{"formula": "CaZn7Al5", "sg": "Imm2", "xc": "r2SCAN meta-GGA", "calcium 3d density of states at the Fermi energy per eV per calcium atom": 0.26, "zinc 3d density of states at the Fermi energy per eV per zinc atom": 0.011, "aluminum 3p density of states at the Fermi energy per eV per aluminum atom": 0.23}
{"formula": "Ca3AuN", "sg": "Pnma", "xc": "r2SCAN meta-GGA", "calcium 3d density of states at the Fermi energy per eV per calcium atom": 0.38, "gold 5d density of states at the Fermi energy per eV per gold atom": 0.026, "nitrogen 2p density of states at the Fermi energy per eV per nitrogen atom": 0.18}
{"formula": "Cr1 Nb1 W4", "sg": "#123", "xc": "r2SCAN meta-GGA", "niobium 4d density of states at the Fermi energy per eV per niobium atom": 0.27, "tungsten 5d density of states at the Fermi energy per eV per tungsten atom": 0.32, "chromium 3d density of states at the Fermi energy per eV per chromium atom": 0.62}
{"formula": "Co1 Ni1 Se4", "sg": "#10", "xc": "r²SCAN+rVV10", "nickel 3d density of states at the Fermi energy per eV per nickel atom": 0.18, "cobalt 3d density of states at the Fermi energy per eV per cobalt atom": 0.37, "selenium 4p density of states at the Fermi energy per eV per selenium atom": 0.33}
{"formula": "Au2 Cu1 Zn1", "sg": "#119", "xc": "r2SCAN meta-GGA", "copper 3d density of states at the Fermi energy per eV per copper atom": 0.11, "gold 5d density of states at the Fermi energy per eV per gold atom": 0.068, "zinc 3d density of states at the Fermi energy per eV per zinc atom": 0.006}
{"formula": "Ba4 Ir3 O10", "sg": "#64", "xc": "r2SCAN meta-GGA", "barium 5d density of states at the Fermi energy per eV per barium atom": 0.009, "iridium 5d density of states at the Fermi energy per eV per iridium atom": 0.21, "oxygen 2p density of states at the Fermi energy per eV per oxygen atom": 0.047}
{"formula": "Pt3 Ti2 Zn1", "sg": "#12", "xc": "r2SCAN meta-GGA", "titanium 3d density of states at the Fermi energy per eV per titanium atom": 0.75, "platinum 5d density of states at the Fermi energy per eV per platinum atom": 0.16, "zinc 3d density of states at the Fermi energy per eV per zinc atom": 0.008}
{"formula": "Ga2 Ge1 Sr8", "sg": "#12", "xc": "r2SCAN meta-GGA", "strontium 4d density of states at the Fermi energy per eV per strontium atom": 0.37, "gallium 4s density of states at the Fermi energy per eV per gallium atom": 0.021, "gallium 4p density of states at the Fermi energy per eV per gallium atom": 0.23, "germanium 4s density of states at the Fermi energy per eV per germanium atom": 0.016, "germanium 4p density of states at the Fermi energy per eV per germanium atom": 0.20}
{"formula": "Cu9S5", "sg": "R-3m", "xc": "r2SCAN meta-GGA", "copper 3d density of states at the Fermi energy per eV per copper atom": 0.26, "sulfur 3p density of states at the Fermi energy per eV per sulfur atom": 0.42}
{"formula": "Pd3 Sc2 Zn2", "sg": "#12", "xc": "r2SCAN meta-GGA", "scandium 3d density of states at the Fermi energy per eV per scandium atom": 0.77, "palladium 4d density of states at the Fermi energy per eV per palladium atom": 0.14, "zinc 3d density of states at the Fermi energy per eV per zinc atom": 0.007}
{"formula": "Ti5AgAl4", "sg": "P4/mmm", "xc": "r2SCAN meta-GGA", "titanium 3d density of states at the Fermi energy per eV per titanium atom": 0.99, "silver 4d density of states at the Fermi energy per eV per silver atom": 0.072, "aluminum 3p density of states at the Fermi energy per eV per aluminum atom": 0.13}
{"formula": "Sr2Ni2ZrS5", "sg": "C2/m", "xc": "r2SCAN meta-GGA", "strontium 4d density of states at the Fermi energy per eV per strontium atom": 0.046, "nickel 3d density of states at the Fermi energy per eV per nickel atom": 0.95, "zirconium 4d density of states at the Fermi energy per eV per zirconium atom": 0.47, "sulfur 3p density of states at the Fermi energy per eV per sulfur atom": 0.17}
{"formula": "Co4 Ga3 Mn1", "sg": "#47", "xc": "r2SCAN meta-GGA", "manganese 3d density of states at the Fermi energy per eV per manganese atom": 0.33, "cobalt 3d density of states at the Fermi energy per eV per cobalt atom": 0.44, "gallium 4s density of states at the Fermi energy per eV per gallium atom": 0.015, "gallium 4p density of states at the Fermi energy per eV per gallium atom": 0.12}
{"formula": "Al1 B2 Ru2", "sg": "#139", "xc": "r2SCAN meta-GGA", "ruthenium 4d density of states at the Fermi energy per eV per ruthenium atom": 0.53, "aluminum 3p density of states at the Fermi energy per eV per aluminum atom": 0.11, "boron 2p density of states at the Fermi energy per eV per boron atom": 0.058}
{"formula": "As1 Ni1 Ta4", "sg": "#97", "xc": "r2SCAN meta-GGA", "tantalum 5d density of states at the Fermi energy per eV per tantalum atom": 0.57, "nickel 3d density of states at the Fermi energy per eV per nickel atom": 0.47, "arsenic 4s density of states at the Fermi energy per eV per arsenic atom": 0.008, "arsenic 4p density of states at the Fermi energy per eV per arsenic atom": 0.049}
{"formula": "Ge1 Mg2 Pt3", "sg": "#194", "xc": "r2SCAN meta-GGA", "platinum 5d density of states at the Fermi energy per eV per platinum atom": 0.21, "germanium 4s density of states at the Fermi energy per eV per germanium atom": 0.064, "germanium 4p density of states at the Fermi energy per eV per germanium atom": 0.52}